DFT results

* LiH3O2 (C2/m, no. 12), V(O)^0 defect (4-fold site), calculated in a cell of 48 atoms: rVV10 calculated width of the largest electronic gap close to EF 4.564 eV, calculated energy gap between occupied and unoccupied states 4.564 eV
* CoB2SnO6 (R-3), Sb substituting for Sn, 1 in 4: r2SCAN+rVV10 substitution energy 2.5 eV
* Ir-Co compound IrCo (I41/amd, no. 141), (001) facet, 7.4-Å-thick slab: HISS (remark: doubtful: it includes the strain energy of another functional's geometry) γ_surf 2.6 J m⁻²
* lutetium orthoaluminate (Pnma, no. 62), (001) facet, 10.2-Å-thick slab: DFT-HSE06 electron affinity χ 2.2 eV
* thallium lithium manganese hydride Tl2LiMnH6 (P-3m1, no. 164): MACE-MPA-0 (machine-learned potential) V/N 13 Å3/atom
* Ag2CuInS4 (I-4), (100) surface, 8.4 Å film: DFT-r2SCAN E_vac − EF 5.4 eV
* Y-Nb-Fe compound YNb3Fe8 (P3m1, no. 156), V(Fe)^0 defect (next to 6 Fe, 3 Nb and 3 Y), calculated in a cell of 36 atoms: r2SCAN+rVV10 near-Fermi-level density of states (DOS, window half-width ≈ 0.4 eV) 0.850 states/eV per atom, spin polarisation near the Fermi level 10.17 %, total magnetization of the cell 45.81 μB, max. atomic spin moment ms 2.661 μB
* beryllium zinc sulfide BeZnS2 (Cm, no. 8), (010) facet, 5.4-Å-thick slab: HISS electron affinity χ 3.4 eV
* La-Ni-Ga compound La2NiGa10 (I4/mmm, no. 139), V(Ga)^0 defect (site 3 of 4), 26-atom supercell, elemental reference states: DFT (LDA) (remark: doubtful: it includes the strain energy of another functional's geometry) ΔEf 1.0 eV
* Ir-Rh-Co compound Ir3Rh5Co8 (P3m1, no. 156): r2SCAN+rVV10 near-Fermi-level density of states (DOS, window half-width ≈ 0.4 eV) 0.963 states/eV per atom, spin polarisation near the Fermi level -29.01 %, max. atomic spin moment ms 2.136 μB
* ZnHgBe2Te2Se2 (Cm, no. 8): DFT-r2SCAN electron effective mass 0.16 m₀
* Ta2VMo3 (P4/mmm): HISS+SOC calculated electronic band gap 0.0 eV